compound & symmetry & system & method & remark & volume per atom [A^3/atom] \\
\hline
CrMn$_{2}$Ni & P4/mmm & ε_[100] = +1.5%, uniaxial & r2SCAN & doubtful & 13.1 \\
Ba$_{4}$PCl$_{5}$ & Immm & - & PBEsol & - & 34.5 \\